Calculated properties

With rev-vdW-DF2, we obtain for HI* dissociation into H* and I* on CH$_{2}$CHCH$_{2}$-covered Ir(111) (CH$_{2}$CHCH$_{2}$ coverage 2.9 nm⁻²) (1.03 nm² cell) (remark: this method missed its lab check on clean surfaces' barriers; no saddle, as the path falls straight to the products) a peak energy of the proposed pathway relative to the adsorbed products at infinite separation of 1.65 eV.